Computed values

Task: estimate the DFT-PBE result for BaCaZr2O6 (space group P4/mmm) (remark: doubtful: it includes the strain energy of another functional's geometry).
Answer: formation energy per atom -3.18 eV/atom

Task: estimate the DFT-PBE result for MoVS4 (space group P-6m2) (remark: doubtful: it includes the strain energy of another functional's geometry).
Answer: formation energy per atom -0.91 eV/atom

Task: estimate the DFT-PBE result for Zn3Ge3P4I4 (space group Imm2).
Answer: formation energy per atom 0.00 eV/atom

Task: estimate the DFT-PBEsol result for PdNi3Si4 (space group Pm).
Answer: formation energy per atom -0.58 eV/atom

Task: estimate the DFT-r2SCAN result for LaGe2 (space group I4/mmm).
Answer: formation energy per atom -0.51 eV/atom

Q: What does r2SCAN+rVV10 give for SnSeO4 (space group Pnma)?
A: The formation energy per atom is -0.97 eV/atom.

Q: What does DFT (LDA) give for BiAlO3 (space group I4/mcm) (remark: doubtful: it includes the strain energy of another functional's geometry)?
A: The formation energy per atom is -2.40 eV/atom.

Q: What does DFT (LDA) give for Bi2O2Te (space group I4/mmm)?
A: The formation energy per atom is -1.14 eV/atom.

Q: What does rev-vdW-DF2 give for AlN (space group P63/mmc)?
A: The formation energy per atom is -1.03 eV/atom.
As measured, AlN (wurtzite, P63mc) has a formation enthalpy of -318.4 kJ/mol (300 K).

Q: What does rVV10 give for GeSnO2 (space group Cmc2_1)?
A: The formation energy per atom is -1.26 eV/atom.

Q: What does optB88-vdW give for In5Sn (space group R32) (remark: doubtful: it includes the strain energy of another functional's geometry)?
A: The formation energy per atom is 0.02 eV/atom.

Task: estimate the DFT-PBEsol result for RuCoSi4 (space group R-3m).
Answer: formation energy per atom -0.44 eV/atom

Task: estimate the SevenNet-l3i5 (machine-learned potential) result for Pb5Sb (space group R32).
Answer: formation energy per atom 0.04 eV/atom

Task: estimate the PET-OMat-S (machine-learned potential) result for Sc3AlN4 (space group P2_1/m).
Answer: formation energy per atom -1.73 eV/atom

Task: estimate the r2SCAN+rVV10 result for Mo3NbS8 (space group P-6m2) (remark: doubtful: it includes the strain energy of another functional's geometry).
Answer: formation energy per atom -1.10 eV/atom

Task: estimate the PBE+U result for KVF5 (space group Pmc2_1).
Answer: formation energy per atom -3.15 eV/atom